| Formula | System | Functional | Remark | Result |
|---|---|---|---|---|
| the gas-phase ion-pair formation e⁻ + WCl5(OMe2) → WCl4(OMe2)⁺ + Cl⁻ + e⁻ | - | B2GP-PLYP-D3(BJ)//ωB97X-D3(BJ) | not checked against measurements | reaction threshold energy from thermochemistry at 0 K 6.66 eV |
| AlB2-type MgB₂ | r2SCAN structure | HSE06 + Boltzmann transport with a constant mean free path | the same calculation in r2SCAN missed its lab check | ordinary R_H (B ∥ a, B → 0, 295 K) -0.015 ×10⁻¹⁰ m³/C; low-field ordinary Hall coeff. (295 K, B ∥ c, n-type negative) 3.31 ×10⁻¹⁰ m³/C; ordinary Hall coefficient R_0 in the weak-field limit at 295 K, averaged over directions (negative for electron-like carriers) 1.09 ×10⁻¹⁰ m³/C |
| reaction SiI* → I* + Si* on Si-terminated TiSi(210) (axes b < c < a) | - | optB88-vdW//rev-vdW-DF2 | not checked against measurements | reaction energy at infinite separation of the adsorbed species -0.20 eV |
| gas-phase reaction InEt3 → InHEt2 + C2H4 | - | transition-state theory on CCSD(T)//PBE0-D3(BJ) | not checked against measurements | log10 k_uni (s⁻¹) in the high-pressure limit at 200 °C -3.6; log10 k_uni (s⁻¹) in the high-pressure limit at 300 °C -0.8; log10 k_uni (s⁻¹) in the high-pressure limit at 400 °C 1.2 |
| polar orthorhombic (Pca21) Hf₀.₅Zr₀.₅O₂ with Ca on 3.12% of the cation sites and compensating vacancies on 1.56% of the O sites | (001) film at -3% biaxial strain, one quasi-random Zr16Hf15CaO63 cell, uniform polarization reversal through the tetragonal structure | LDA | not checked against measurements | ferroelectric switching barrier 42.5 meV per formula unit; ΔE between final and initial polarization states, E_final − E_initial, with dopants kept on their original sites 22.4 meV per formula unit; spontaneous polarization P_s (half the switched charge along c) 58.0 μC cm⁻² |
| rubidium–tungsten neutral-atom pair in isolation | lowest electronic state found | scalar-relativistic r2SCAN | - | energy of the next electron configuration found above the lowest at 0.35 Å separation 0.06 eV; energy of the next electron configuration found above the lowest at 0.45 Å separation 0.89 eV; energy of the next electron configuration found above the lowest at 0.9 Å separation 0.44 eV; energy of the next electron configuration found above the lowest at 1 Å separation 0.80 eV; energy of the next electron configuration found above the lowest at 1.2 Å separation 0.24 eV; energy of the next electron configuration found above the lowest at 1.3 Å separation 0.48 eV |
| W impurity replacing Zr at the 180° DW on (010) in the polar o-phase (Pca2_1) of ZrO₂ | with the tetragonal pattern reversed and the polar layers in register, which is locally Pbca, charge +2, defect at (0, 0, 0) of the non-polar parent's cell, one defect per 54 Å² of wall, wall moving with oxygen crossing the cation plane | r2SCAN on r2SCAN+rVV10 geometries | not checked against measurements; uncorrected for its images' field, which can attract the wall | E_a for the wall step through the defect, easier direction 0.814 eV; migration barrier for the domain-wall step through the defect, harder direction 0.864 eV; ΔE_barrier for the DW to pass the defect, overall, easier direction 0.976 eV; highest overall energy barrier for domain-wall motion past the defect in the harder direction 0.977 eV |
| amorphous HfO₂ with 6.7 OH per 100 Å² of surface | reaction O-H* + HfCl4 → O-HfCl3* + HCl at a full inhibitor layer of aniline (bound by aniline + OH* → C6H6N* + H2O; 4.2 per nm²), less one molecule per cell,, 1.19 nm² cell | r2SCAN+rVV10 | not checked against measurements; one patch of a glass that a learned potential made | ΔE_rxn (separated reactants → separated products) -0.72 eV |
| fluorine adatom on fluorine-precovered molybdenum (110) (7.1 × 10¹⁴ preadsorbed atoms/cm²) | 1.12 nm² cell | RPBE//rev-vdW-DF2 | the same calculation in rev-vdW-DF2 missed its lab check on clean surfaces; the layer rearranges into a higher form than its reference, and a lower one may exist | E_ad (negative = bound) -4.22 eV; adsorption energy relative to that on the clean surface (positive = destabilized) 0.39 eV |
| amorphous Ga-Zn-O with Ga:Zn = 1:1 | O atom (neighbours Ga at 1.83 Å (which has 3 O), Ga at 1.85 Å (4 O), Zn at 2.04 Å (4 O); 3.05 Å from the defect) at an O vacancy holding one H (charge 0; as H on metal; the missing O was bonded to 2 Ga and 1 Zn; nearest metals Ga at 1.8 Å, Ga at 2.0 Å, Zn at 2.4 Å, Ga at 3.6 Å and Ga at 3.7 Å) | HSE06 on r2SCAN geometries | not checked against measurements; a learned potential made the glass; this form is never the stable one in HSE06 | ¹⁷O isotropic hyperfine coupling constant -36.9 MHz; ¹⁷O HFC tensor principal value of least magnitude -27.3 MHz; principal ¹⁷O hyperfine coupling constant of intermediate magnitude -27.7 MHz; largest-magnitude principal component of the oxygen-17 hyperfine interaction -55.8 MHz |
| C2H4 adsorbed on fluorinated β-Ga2O3(010), with 2.9 terminal F and 8.7 bridging F per nm² | coverage 0.73 per nm², intact | r2SCAN+rVV10 | not checked against measurements; the surface is metastable, as it has a lower form; a bond of the surface opens | energy of adsorption, negative when adsorption is favorable -0.84 eV |
| gas-phase reaction ZnCl(OAc) → ZnCl + OAc | - | ωB97M(2)//PBE0-D3(BJ) | not checked against measurements | BDE at 298 K 431.0 kJ mol⁻¹ |
| antipolar orthorhombic (Pbca) ZrO2 with Ca on 3.12% of the cation sites and compensating vacancies on 1.56% of the O sites | clamped to the polar phase's (001) plane at +1% biaxial strain, in its own lowest orientation, one quasi-random Zr31CaO63 cell | HSE06 on r2SCAN+rVV10 geometries | not checked against measurements | offset of the highest occupied level from that of the polar Pca2_1 film, aligned at the anions -0.11 eV; conduction band edge relative to that of the polar Pca21 film, with levels aligned at the anions 0.13 eV |
| substitutional P on Al sites at the RhAl(110)/O-terminated α-quartz SiO₂(0001) coincidence interface | one solute atom per 1.25 nm², matched at 10:6 surface cells, rotated by 0°, SiO2 strained by 0.9% and -1.1% | RPBE | the same calculation in r2SCAN missed its lab check; an idealized interface, with no sites tried inside the SiO2; the partner has distorted; the conductor would break within itself first; the fracture surfaces are metastable; the bare oxygen-rich face may have a lower form | Rice-Wang strengthening energy per solute atom (positive = strengthening, negative = embrittling), solute remaining on the RhAl surface -1.87 eV |
| methylated amorphous SiO₂ with 2.8 Si-CH₃/nm² and 1.4 OH/nm² (model of SiOCH) | reaction O-H* + HfCl4 → O-HfCl3* + HCl at a full inhibitor layer of butylphosphonic acid (bound by BuPO3H2 + OH* → PC4H10O3* + H2O; 0.7 per nm²), 1.45 nm² cell | HSE06-D3(BJ)//r2SCAN+rVV10 | not checked against measurements; one patch of a glass that a learned potential made; the slab may have a lower form | transition-state level, with the zero of energy at the separated reactants 0.12 eV; activation barrier from the adsorbed state 1.86 eV; E_TS(inhibited) − E_TS(uninhibited), each at its best site 0.51 eV; E(adsorbed products) − E(separated reactants) -0.20 eV; ΔE_rxn (separated reactants → separated products) 0.12 eV |
| a Ga dangling bond (backed by three As) near the interface of HfO2 on GaAs(110) | 1.0 Å into the GaAs from interface 1, the upper (110) face of GaAs against HfO2, total charge 0, reaction: Ga• + H2 → Ga-H + H | LC-ωPBE | one path at one site in one model; the H2 is bound to the site; the released atom ends up bonded, not free; an end point may not be fully relaxed; not checked against measurements | relative energy of the initial state (zero: separated neutral dangling bond and H₂ gas molecule) 0.45 eV; ΔE_TS vs. DB⁰ + H₂(g) 1.19 eV; reaction energy for infinitely separated reactants and products 1.18 eV |